{"compound": "KSr2AcS4", "space_group": "P2/m", "method": "r²SCAN+rVV10", "conduction-band effective mass [m_e]": 0.50}